Computed values

Within DFT (r2SCAN), La$_3$Li$_2$Sn$_2$ [Immm, #71] (+2.4% biaxial strain in the (001) plane, other dimensions held) is found to have a mean nearest-neighbour (NN) spacing of 2.961 Å, a shortest Sn nearest-neighbour distance of 2.779 Å and a longest Sn bond length in the first coordination shell of 2.779 Å.
Within r2SCAN+rVV10, Nb2SSeTe2 [P3m1, trigonal] (+1% (0001) biaxial strain, out-of-plane dimension fixed) is found to have a mean nearest-neighbour (NN) spacing of 2.634 Å, a shortest Se nearest-neighbour distance of 2.595 Å and a longest Se bond length in the first coordination shell of 2.596 Å.
Within DFT (r2SCAN), Ta$_4$FeP [P4/mcc, #124] (+2.4% biaxial strain in the (001) plane, other dimensions held) is found to have a mean nearest-neighbour (NN) spacing of 2.573 Å, a shortest Ta nearest-neighbour distance of 2.590 Å and a longest Ta bond length in the first coordination shell of 3.392 Å.
Co$_3$PdTe$_8$ [C2/m, #12] (+1.6% uniaxial strain along [010], other dimensions held) was studied in DFT (r2SCAN), where its mean nearest-neighbour (NN) spacing equals 2.566 Å, its shortest Co nearest-neighbour distance equals 2.547 Å and its longest Co bond length in the first coordination shell equals 2.584 Å.